Calculated properties

ordered NiBr1.5Cl0.5 (P1)
functional: r²SCAN
remark: doubtful: it includes the strain energy of another functional's geometry
energy relative to the composition-weighted average of NiCl2 and NiBr2 in their P21/c forms: 2.210 meV atom⁻¹

NaLiMnBr2Cl2 (Pm)
functional: MACE-MPA-0 (machine-learned potential)
K0: 19 GPa

YRh4Si2 (P42/mnm)
functional: GGA-PBEsol
DOS within ~0.4 eV of EF: 0.637 states/eV per atom

Sc2O2ClBr (Pmm2), sheet, 1 layer
functional: HISS
calculated Eg: 5.6 eV

Ti2ZnAl3, (100) film, about 8 Å thick (on the ordered crystal's own axes), with In for the outermost Al
functional: GGA-PBEsol
work function Φ: 4.4 eV

LaAlTa2O8 (Cm)
functional: MACE-MPA-0+D3(BJ) (machine-learned potential)
G_VRH: 51.48 GPa
Young's modulus (Voigt–Reuss–Hill average): 132.2 GPa
Voigt-Reuss-Hill Poisson ratio ν_VRH: 0.284

ordered Cd0.25Hg0.5Zn0.25Te (P-42m), neutral mercury antisite on the cadmium site (Hg_Cd), 32-atom cell
functional: r²SCAN
average displacement of first-nearest-neighbor atoms away from the defect site: 0.007 Å
greatest distance moved by any host atom: 0.007 Å

L21 TiFe2Si
functional: PBEsol+DMFT
maximum dynamically screened moment of a d shell in the paramagnetic state: 0.000 μ_B
maximum instantaneous local moment of a d shell: 1.598 μ_B

La2AuCu2 (P4/mbm), substitutional zinc on the copper site (Zn_Cu), 1 in 12
functional: r²SCAN
substitutional energy: -0.1 eV

(11-20) Hf2ZrNbN3 surface (R3m), 4.8 Å film
functional: PET-OMat-S (machine-learned potential)
surface energy per unit area: 1.9 J m-2

Hf2TiPt2NiAl3 (Amm2)
functional: GGA-PBEsol
DOS within ~0.4 eV of EF: 0.469 states/eV per atom
G_VRH: 74.72 GPa
Young's modulus (Voigt–Reuss–Hill average): 195.0 GPa
largest normal-mode wavenumber at the simulation cell's Brillouin-zone center: 326.7 cm-1
Voigt-Reuss-Hill Poisson ratio ν_VRH: 0.305
polycrystalline longitudinal sound velocity: 4.977 km s⁻¹

Pd3Cu2In (C2/m), substitutional magnesium on the indium site (Mg_In), 1 in 6
functional: HSEsol
DOS within ~0.4 eV of EF: 0.208 states/eV per atom

UPd2Al3 (P6/mmm), neutral uranium-site vacancy (V_U), 36-atom cell
functional: r²SCAN
remark: not the ground state
DOS within ~0.4 eV of EF: 0.627 states/eV per atom
spin polarization P close to the Fermi level: 28.73 %
cell spin magnetic moment: 13.44 μ_B
highest spin moment of any atom: 2.511 μ_B

tolbachite (CuCl2), freestanding sheet, 2 layers
functional: rev-vdW-DF2
DOS within ~0.2 eV of EF: 0.397 states/eV per atom
spin polarization P close to the Fermi level: -21.20 %
highest spin moment of any atom: 0.461 μ_B

V5Sn (Cmmm)
functional: r2SCAN+D3(BJ)
heat of formation: -0.1 eV per atom

Cu6InO8Cl (Fm-3m), neutral oxygen-site vacancy (V_O), 32-atom cell
functional: HSE
DOS within ~0.4 eV of EF: 0.325 states/eV per atom

TiMoC, thin film exposing the (110) face, about 8 Å thick, with V for the outermost Ti
functional: HSE
remark: doubtful: this k-mesh is coarse for a metal
work function Φ: 3.8 eV

Ga3AlSb4 (C2221), neutral Ga vacancy (site 2 of 2), 32-atom cell, from the pure elements
functional: r2SCAN+D3(BJ)-ATM
remark: doubtful
defect formation enthalpy ΔHf: 2.8 eV

α-SnO (P4/nmm), Ag substituting for Sn, 1 in 16
functional: OFR2
DOS within ~0.4 eV of EF: 0.101 states/eV per atom

Pd6CuIn5 (C2/m), neutral palladium-site vacancy (V_Pd) (next to 2 Cu, 6 In and 6 Pd), 24-atom cell
functional: r²SCAN
DOS within ~0.4 eV of EF: 0.356 states/eV per atom

ZrNiBi (Cmcm), freestanding sheet, 1 layer
functional: DFT-LDA
calculated Eg: 0.0 eV

In4N2PSb (Amm2)
functional: BLYP
DOS within ~0.4 eV of EF: 0.188 states/eV per atom

TaW3S7Se (Pm), substitutional phosphorus on the sulfur site (P_S) (site 5 of 7), 1 in 28
functional: rVV10
DOS within ~0.4 eV of EF: 0.284 states/eV per atom

(001) La2CrO6 surface (C2/c), 8.0 Å film
functional: GGA-PBEsol
electron affinity χ: 3.0 eV